* AgF (Pm-3m): HSE06 with spin-orbit coupling inversion energy by HSE06 (negative if inverted) 2.04 eV, band gap by HSE06 with spin-orbit coupling 1.18 eV, topological band gap by HSE06 0.00 eV